DFT results

According to HSE06, the F-F pair ($\mathrm{F_{O}}$–$\mathrm{F_{i}}$) in alpha-quartz silica in P3$_{2}$21, #154 (charge -1, spin 1/2, about C1 symmetry, nucleus: O with 2 Si at 1.60 to 1.69 Å, 3.41 Å from the atom with the most spin) (remark: this charge is never the stable one) has an isotropic ¹⁷O hyperfine coupling a of -14.8 MHz, an axial ¹⁷O hyperfine coupling b (A∥ = a + 2b) of -2.36 MHz, a quadrupole coupling eQVzz/h of ¹⁷O of -5.69 MHz, a field-gradient asymmetry η of 0.30, a net spin on the atom (in its Voronoi cell) of 0.022 electrons and a net s spin on the atom (in its PAW sphere) of 0.002 electrons.
At the r2SCAN on HSE06 geometries level, W in an interstitial position ($\mathrm{W_{i}}$) in monoclinic hafnium oxide (charge -1, spin 1/2, about C1 symmetry, nucleus: O with 4 Hf at 2.15 to 2.30 Å and 1 W at 2.28 Å, 2.28 Å from the atom with the most spin) (remark: in a test radical the isotropic part was over 25% off the all-electron value) shows an isotropic ¹⁷O hyperfine coupling a of -8.51 MHz and an axial ¹⁷O hyperfine coupling b (A∥ = a + 2b) of -1.55 MHz.
According to DD-PBE0 on HSE06 geometries, substitutional Si on the Al site ($\mathrm{Si_{Al}}$) in α-alumina in R-3c, #167 (charge 0, spin 1/2, about C3 symmetry, nucleus: O with 3 Al at 1.80 to 1.92 Å, 2.32 Å from the atom with the most spin, mean of 3 alike) (remark: this charge is never the stable one) has an isotropic ¹⁷O hyperfine coupling a of -103 MHz, an axial ¹⁷O hyperfine coupling b (A∥ = a + 2b) of -12.5 MHz, a quadrupole coupling eQVzz/h of ¹⁷O of 2.45 MHz and a net spin on the atom (in its Voronoi cell) of 0.089 electrons.